Calculations on BaSr3SiGe3 (Pmm2) with PBEsol yield a lowest zone-centre optic mode frequency (negative when imaginary) of 42.60 1/cm. Calculations on NaRbK2OI2 (I4mm) with r2SCAN yield a density of 3.161 g/cm³, an average nearest-neighbor distance of 2.787 Å, a unit-cell parameter a of 5.296 Å, a lattice parameter c of 17.09 Å and a mean first-shell distance at the Na site of 2.207 Å.